Formula, Space group, Case, experiment, Theory, Result
WMn3Co4P4, Pm, "(100) biaxial strain, ε = +2.25%", -, GGA-PBEsol, net spin moment 0.82 Bohr magnetons per atom
ordered In0.5Ga0.5N, P-4m2, "(001) biaxial strain, ε = -3%", -, GGA-PBEsol, lowest ω_opt(Γ) (< 0 if imaginary) 138.5 cm^-1
ScCu2GaO4, P312, -, -, PET-OMAD-S (machine-learned potential), mean atomic volume 11.7 Å^3/atom
MoB, I41/amd, +1% uniaxial strain along [110], "unstrained MoB (α, I41/amd): band gap = 0 eV (metallic, no gap)", GGA-PBEsol, calculated band gap 0.00 eV
TiTa7Al2C6, P3m1, -1.5% biaxial strain in the (0001) plane, -, GGA-PBEsol, electronic density of states near the Fermi level (within about 0.4 eV) 0.247 states/eV per atom; ΔE vs. the undeformed cell 9.494 meV per atom; mean biaxial stress (tension positive) -8.040 GPa
NaMnZrF7, Cmcm, -, -, PBE+U, net spin moment 0.50 Bohr magnetons per atom
Pt2PdNiSi4, Pm, "(010) biaxial strain, ε = -1.5%", -, PET-OMat-S (machine-learned potential), mean atomic volume 14.3 Å^3/atom
IrSi, P213, +1% uniaxial strain along [001], -, GGA-PBEsol, lowest ω_opt(Γ) (< 0 if imaginary) 113.0 cm^-1
Ag2H, P-3m1, -, -, r²SCAN, lowest ω_opt(Γ) (< 0 if imaginary) -165.0 cm^-1
HFeSe2, Pnnm, -, -, GGA-PBEsol, electronic density of states near the Fermi level (within about 0.2 eV) 0.464 states/eV per atom; spin polarization ratio near the Fermi energy 10.16 %; largest local spin magnetic moment μ_spin 0.643 μB
SrSnSe2, R-3m, -, -, PET-OMat-S (machine-learned potential), single-crystal elastic constant C44 36.22 GPa; polycrystalline Poisson's ratio ν (Hill average) 0.256; vL (polycrystal) 3.931 km/s; S-wave velocity of the polycrystalline material 2.250 km/s; Debye temperature (elastic) 239.4 K
GaAl2As3, I-4m2, "+2% biaxial strain in the (001) plane, other dimensions held", -, GGA-PBE, mean nearest-neighbour (NN) spacing 2.515 Å; shortest Al–neighbor distance in the first coordination shell 2.512 Å; longest Al bond length in the first coordination shell 2.516 Å
Nb7Co6 mu phase, -, uniaxially strained by -1% along [0001], -, GGA-PBE, calculated band gap 0.00 eV
Ba2Bi2O5, P21/c, "(001) biaxial strain, ε = +2.4%", -, BLYP, me* 0.55 m_e
ordered Hf0.5Ti0.5N, P-6m2, -, -, PET-OMat-S (machine-learned potential), lowest ω_opt(Γ) (< 0 if imaginary) 156.2 cm^-1
Heusler FeCo2In, Fm-3m, -, -, r²SCAN, net spin moment 1.37 Bohr magnetons per atom
Pb3Sn2ZnS6, P4mm, at 1.5 GPa, -, HSEsol, calculated band gap 0.44 eV
In3PAsSb, Cm, uniaxially strained by -1.5% along [100], -, GGA-PBEsol, ΔE vs. the undeformed cell 1.932 meV per atom; stress along the uniaxial loading direction (positive for tension) -1.261 GPa
titanium orthosilicate (TiSiO4), Cmmm, -, -, PET-OMat-S+D3(BJ) (machine-learned potential), lowest ω_opt(Γ) (< 0 if imaginary) 112.3 cm^-1
ordered Sn0.5Ge0.5S0.25Se0.5Te0.25, Pm, -, -, SCAN, calculated smallest valence-to-conduction band gap at the same k-point 0.389 eV
W2Co2CS, Pmn21, uniaxially strained by +2% along [010], -, PW91, electronic density of states near the Fermi level (within about 0.4 eV) 0.598 states/eV per atom
RbCu4Te3, P4/mmm, "(001) biaxial strain, ε = +4.5%", -, r²SCAN, electronic density of states near the Fermi level (within about 0.2 eV) 0.366 states/eV per atom; ΔE vs. the undeformed cell 7.833 meV per atom; mean biaxial stress (tension positive) 0.807 GPa
Zn6SeTe5, P3m1, -2% uniaxial strain along [1-100], -, PET-OMAD-S+D3(BJ) (machine-learned potential), mean atomic volume 25.9 Å^3/atom
ordered K0.75Na0.25CuMoN2, I-4m2, at 6 gigapascals, -, GGA-PBE, c 11.82 Å; D_calc 4.855 g/cm^3; mean nearest-neighbour (NN) spacing 2.129 Å; shortest N–neighbor distance in the first coordination shell 1.963 Å; (V − V0)/V0 -7.818 %